Simulation summary

## LaYLu2O6 (Pm), uniaxial [100] strain of +2%, laterally clamped
HSE06@PBE results
calculated direct band gap: 5.302 eV

## ordered Sn0.5Ge0.5O2 (Cmmm), biaxially strained by +2% in the (001) plane
PBE0@PBE results
calculated direct band gap: 3.272 eV

## AlBN2 (Cm)
HSE06@PBE results
calculated direct band gap: 3.682 eV

## PbBi2SnO6 (R3), biaxially strained by +2% in the (10-10) plane
HSE06@PBE results
calculated direct band gap: 3.355 eV

## TiSi3Ge4 (P-43m)
HSEsol results
calculated direct band gap: 1.336 eV

## PbO, two-dimensional (2D) nanosheet, in-plane ε_xx = ε_yy = +2%
HSE06@PBE results
calculated direct band gap: 3.357 eV

## zinc-blende CdS (F-43m), -0.5% biaxial strain in the (110) plane
GLLB-SC results
calculated direct band gap: 2.351 eV
experiment: unstrained CdS (zincblende, F-43m): band gap 2.4 eV (300 K, direct)

## HgPNI2 (Amm2), at 3 GPa
HSE06@PBE results
calculated direct band gap: 1.660 eV